First-principles data

formula	space group	system	method	remark	result
orthorhombic Ti2Pd3	Cmcm	-	PBEsol+DMFT at 600 K with a fixed double counting, paramagnetic	-	DMFT-calculated electronic gap of the paramagnet 0.0 eV; DMFT mass enhancement 1.21; Sommerfeld coefficient γ per formula unit from DMFT 10.9 mJ/(mol K²); DMFT local moment μ_loc (instantaneous) 1.627 Bohr magnetons; long-time local moment from DMFT 0.21 Bohr magnetons
D019 Ti3In	P6_3/mmc	double counting: fixed, bands: r2scan, kelvin: 600	r²SCAN+DMFT at 600 K with a fixed double counting, paramagnetic	-	DMFT-calculated electronic gap of the paramagnet 0.0 eV; DMFT mass enhancement 1.28
cubic Zr3Cu3C	Fd-3m	-	PBEsol+DMFT at 600 K with a fixed double counting, paramagnetic	-	DMFT-calculated electronic gap of the paramagnet 0.0 eV; DMFT mass enhancement 1.00; Sommerfeld coefficient γ per formula unit from DMFT 9.7 mJ/(mol K²); max. local √⟨m_z²⟩ (DMFT) 0.38 Bohr magnetons; maximum persistent local moment μ_loc (one Cartesian component, paramagnetic DMFT) 0.00 Bohr magnetons
orthorhombic NdNiC2	Amm2	double counting: fixed, bands: r2scan, kelvin: 600	r²SCAN+DMFT at 600 K with a fixed double counting, paramagnetic	4f levels left out	DMFT-calculated electronic gap of the paramagnet 0.0 eV; DMFT mass enhancement 1.06